Calculated properties

BaMgAsO4F (space group C2/c) by HSE06 => avg. NN distance at the Ba site (7 neighbors) 2.712 Å